{"formula": "Ni3Ga2As", "sg": "Pnma", "xc": "a search for other structures (r2SCAN, from learned potentials' guesses)", "energy above this phase of the most stable alternative polymorph from a structure search [meV per atom]": -13}